First-principles data

r²SCAN+rVV10 run on Ca2SiTe4 [Pnma] finished: Si 3p orbital occupancy per atom = 2.5, Te 5s orbital occupancy per atom = 1.8, DOS-weighted average of E − E_VBM over occupied Te 5s states = -10.24 eV, Te 5p orbital occupancy per atom = 4.8, DOS-weighted average of E − E_VBM over occupied Te 5p states = -1.56 eV
r²SCAN+rVV10 run on C14H10BrNO2 [Cc] finished: N 2p orbital occupancy per atom = 3.7, DOS-weighted average of E − E_VBM over occupied N 2p states = -5.30 eV, Br 4p orbital occupancy per atom = 5.0, DOS-weighted average of E − E_VBM over occupied Br 4p states = -2.55 eV